Calculations on an O atom (bonded to 2 In and 2 Ga; 3.95 Å from the defect) at an O vacancy (charge 0; the missing O was bonded to 2 In and 2 Zn; nearest metals In at 1.7 Å, Zn at 1.7 Å, In at 2.4 Å, Zn at 2.7 Å and Zn at 3.1 Å) in amorphous In-Ga-Zn-O (In:Ga:Zn = 5:1:6) with r2SCAN meta-GGA (remark: not checked against measurements; a learned potential made the glass; with the core hole its sign may differ) yield an initial-state O 1s core-level binding energy shift relative to the O average in the defect-free film of 0.76 eV and an O 1s BE shift (initial state only, same atom, defective minus pristine) of -0.17 eV.
Calculations on the gas-phase reaction WCp2H2 → WCpH2 + Cp with a collision-limit estimate on ωB97M(2)//PBE0-D3(BJ) (remark: not checked against measurements; far from the other functionals; a ground state's spin is unsure) yield a log10 of the upper limit to the high-pressure-limit rate constant (s⁻¹) at 200 °C of -40.6, a log10 of the upper limit to the high-pressure-limit rate constant (s⁻¹) at 300 °C of -29.4 and a log10 of the upper limit to the high-pressure-limit rate constant (s⁻¹) at 400 °C of -21.6.